Calculated properties

Al4NP3 in P3m1; DFT (r2SCAN); directionally averaged hole effective mass (harmonic mean): 0.462 m₀
Y2Ag2SeS3 in Cm; DFT (LDA); directionally averaged hole effective mass (harmonic mean): 0.406 m₀; mixing energy relative to YAgS2 and YAgSe2 in the C2/m structure: 4.937 meV per atom
Rh4Sb3AsSe4 in R3; optB86b-vdW; directionally averaged hole effective mass (harmonic mean): 0.332 m₀
LiTiPdGa in F-43m; DFT (LDA); directionally averaged hole effective mass (harmonic mean): 1.056 m₀
ordered Na1.5Li1.5H2At in C222; DFT (r2SCAN); directionally averaged hole effective mass (harmonic mean): 0.766 m₀; max. Γ phonon freq. (computed cell): 874.1 1/cm; mixing energy relative to Na3H2At and Li3H2At in the I4/mmm structure: 0.097 meV per atom
ordered AgAlS0.5Se1.5 in C2; DFT (LDA); directionally averaged hole effective mass (harmonic mean): 0.387 m₀
MgZn2Se3 in Cmc21; r²SCAN+D3(BJ); directionally averaged hole effective mass (harmonic mean): 0.410 m₀
PbMg3SeTe3 in Pmm2; EV93; directionally averaged hole effective mass (harmonic mean): 0.819 m₀
Rb2SrSnS4 in I-42m; LDA+SOC (remark: doubtful); directionally averaged hole effective mass (harmonic mean): 0.854 m₀
Ca4GeS5 in I4; vdW-DF-cx; directionally averaged hole effective mass (harmonic mean): 0.519 m₀
Ba2HfMnO6 in Fm-3m; PBEsol+U (remark: not the ground state; doubtful); directionally averaged hole effective mass (harmonic mean): 1.184 m₀
SrGeO2 in Pmmn; r²SCAN+rVV10; directionally averaged hole effective mass (harmonic mean): 3.127 m₀
BeCdHg3Te5 in P1; hybrid DFT (HSE06); directionally averaged hole effective mass (harmonic mean): 0.159 m₀; mixing energy relative to BeCd4Te5 and BeHg4Te5 in the I-4 structure: 1.200 meV per atom
ordered CuIn0.75Ga0.25O2 in P-3m1; DFT (r2SCAN) (remark: doubtful); directionally averaged hole effective mass (harmonic mean): 2.954 m₀
Zn6TaV3O16 in Cm; AK13 (remark: doubtful); directionally averaged hole effective mass (harmonic mean): 2.206 m₀
Cs2TeBr3Cl3 in Cm; BLYP; directionally averaged hole effective mass (harmonic mean): 2.414 m₀
SrCaMgAsSb in Cmc21; DFT (LDA) (remark: doubtful); directionally averaged hole effective mass (harmonic mean): 0.334 m₀
LiSrCuF6 in P312; DFT (r2SCAN) (remark: doubtful); directionally averaged hole effective mass (harmonic mean): 5.165 m₀
RbKCaPbO4 in P2/m; r²SCAN+rVV10; directionally averaged hole effective mass (harmonic mean): 1.370 m₀
BeAgVO4 in I-4; DFT (r2SCAN) (remark: doubtful); directionally averaged hole effective mass (harmonic mean): 2.546 m₀
BaMgOS in P63mc; PBEsol+U; directionally averaged hole effective mass (harmonic mean): 2.978 m₀; G_Hill: 24.67 GPa; Hill Young's modulus EH: 64.82 GPa; stiffness matrix element C11: 92.49 GPa; stiffness matrix element C12: 46.97 GPa
Rb2CdF4 in I4/mmm; DFT-PBEsol; directionally averaged hole effective mass (harmonic mean): 0.973 m₀; G_Hill: 16.50 GPa; Hill Young's modulus EH: 43.68 GPa; stiffness matrix element C11: 78.80 GPa; stiffness matrix element C12: 17.64 GPa
MgZn5S5Se in P3m1; DFT (r2SCAN); directionally averaged hole effective mass (harmonic mean): 0.469 m₀
CsTlO2 in R-3m; mTASK (remark: doubtful); directionally averaged hole effective mass (harmonic mean): 1.215 m₀
Ba2Ag5BiSe2S4 in C2/m; DFT-PBEsol; directionally averaged hole effective mass (harmonic mean): 0.957 m₀; G_Hill: 17.74 GPa; Hill Young's modulus EH: 48.26 GPa; max. Γ phonon freq. (computed cell): 305.6 1/cm; mixing energy relative to Ba2Ag5BiS6 and Ba2Ag5BiSe6 in the C2/m structure: 3.303 meV per atom; Poisson's ratio (Hill): 0.360
CuAgAl2Se2Te2 in P1; DFT-PBEsol; directionally averaged hole effective mass (harmonic mean): 0.262 m₀; G_Hill: 22.24 GPa; Hill Young's modulus EH: 59.35 GPa; max. Γ phonon freq. (computed cell): 346.5 1/cm; mixing energy relative to CuAlSeTe and AgAlSeTe in the Cc structure: 6.307 meV per atom; Poisson's ratio (Hill): 0.335
ordered Cd0.5Zn1.5SiO4 in R-3m; AM05; directionally averaged hole effective mass (harmonic mean): 1.111 m₀
ordered CsCd0.5Zn0.5P in P-6m2; DFT-PBEsol; directionally averaged hole effective mass (harmonic mean): 0.148 m₀
ordered Cd0.25Mg0.75O in R3m; DFT-PBEsol; directionally averaged hole effective mass (harmonic mean): 1.090 m₀
LaZnAsO in R-3m; DFT-PBEsol; directionally averaged hole effective mass (harmonic mean): 0.352 m₀; G_Hill: 45.60 GPa; Hill Young's modulus EH: 117.4 GPa; stiffness matrix element C11: 166.6 GPa; stiffness matrix element C12: 63.66 GPa
ordered Cd2Ta0.5Nb0.5N3 in C2; DFT-PBEsol (remark: doubtful); directionally averaged hole effective mass (harmonic mean): 1.376 m₀
Al2BN2P in Imm2; DFT (r2SCAN); directionally averaged hole effective mass (harmonic mean): 0.450 m₀